Simulation summary

Within DFT (r2SCAN), the La-Mg-Pd-Ag compound LaMgPdAg [R3m, No. 160] is found to have a colour parameter L* of 78, an a* (CIELAB colour) of 3, a CIE b* of 15 and a colour coordinate C* (CIELAB) of 15.